Task: estimate the HISS result for FeSi2 (space group C2/m).
Answer: energy relative to the Cmce phase 91.59 meV atom⁻¹